{"formula": "AlH2F(ads) on RuAl(100) with Al termination", "xc": "rev-vdW-DF2", "zero-point energy change on adsorption [eV]": 0.07, "net Bader charge on the adsorbate [e]": -0.43, "work function change on adsorption (one adsorbate per 1.07 nm²) [eV]": 0.52, "highest harmonic wavenumber of the adsorbate [cm-1]": 1826}
{"formula": "NH2/NH-terminated β-Si3N4(10-10) (4.5 NH2/nm², 4.5 NH/nm²)", "case": "etch step (*N)3Si(NH2) + HCl(g) → (*N)3SiCl + NH3(g) (HCl replacing NH2), 1.32 nm² cell", "xc": "HSE06-D3(BJ)//r2SCAN+rVV10", "theoretical gap of the thin slab with its surface states (before the step) [eV]": 4.68, "highest occupied level of the slab (before the step, relative to vacuum) [eV]": -5.51, "lowest unoccupied level of the slab (before the step, relative to vacuum) [eV]": -0.84, "theoretical gap of the thin slab with its surface states (after the step, with any gaseous product gone) [eV]": 4.91, "highest occupied level of the slab (after the step, with any gaseous product gone, relative to vacuum) [eV]": -5.81, "lowest unoccupied level of the slab (after the step, with any gaseous product gone, relative to vacuum) [eV]": -0.90}
{"formula": "low-density non-crystalline InGaZnO4 (mass density 5.24 g/cm³)", "case": "O atom (neighbours Zn at 1.92 Å (which has 4 O), Zn at 1.97 Å (4 O), Zn at 2.13 Å (4 O), In at 2.17 Å (6 O)), defect-free, quenched sample 5", "xc": "LAK ΔSCF on r2SCAN geometries", "remark": "not checked against measurements; a learned potential made the glass", "core-level O 1s binding-energy shift (relative to its element's mean in the defect-free film) [eV]": -0.42}
{"formula": "NbFCl4⁻(g) → NbCl4⁻(g) + F(g)", "xc": "ωB97M-V//ωB97X-D3(BJ)", "remark": "not checked against measurements", "dissociation energy at 0 K [eV]": 5.11}